DFT results

PBE gives a nanosheet of Ge1 S1 Se1 Sn1 an energy of mixing from Sn2SSe and Ge2SSe as such sheets of -0.534 meV/atom. PBEsol predicts that a nanosheet of Ge1 S3 Se3 Sn5 has an energy of mixing from Sn2SSe and Ge2SSe as such sheets of -1.215 meV/atom.